## Ir5RhPt2Al8 [Fmmm]
DFT (LDA) results
remark: doubtful: it includes the strain energy of another functional's geometry
ΔH_mix relative to Rh3PtAl4 (Pmmm) and Ir3PtAl4 (Pmmm): 0.861 meV/atom